Calculated properties

cubic Sc2Ir2O7 (Fd-3m) | r²SCAN | colour CIELAB (L*): 47 | colour CIELAB (a*): -1 | colour CIELAB (b*): -9 | colour CIELAB (C*): 9
tetragonal Y3CoRu2 (P4/mmm) | r²SCAN | volume: 19.5 Å³/atom
monoclinic Sr2Cu2US5 (C2/m) | r²SCAN | electron mass (at 20° from the normal to the ab plane): 2.2 m_e | electron mass (along b): 3.9 m_e | electron mass (at 20° from a): 8.7 m_e
monoclinic Na2Al2O(BO3)2 (Cc) | r²SCAN | mean electron effective mass: 0.53 m_e
C10H10Cl4I2N2O2U (C2/m) | r2SCAN+rVV10 | electron density of states mass: 29 m_e | effective density of conduction states at 300 K: 4e+21 per cm³ | distance to the next conduction band: 0.13 eV | hole mass: 2.6 m_e | hole density of states mass: 3.6 m_e | effective density of valence states at 300 K: 1.7e+20 per cm³
tetragonal Ti9S2 (I41/amd) | r²SCAN | formation energy: -0.65 eV/atom
triclinic Ca2TiMoO6 (P-1) | r2SCAN+U shifted to the HSE06 gap | refractive index at long wavelengths: 2.51 | electronic permittivity: 6.29 | birefringence at long wavelengths: 0.356 | birefringence at 589 nm: 1.803 | onset of direct absorption at 1 per μm: 1.51 eV | calculated onset above band gap: 0.04 eV
orthorhombic Ba3SnO (Imma) | HSE06 | calculated band gap: 0.00 eV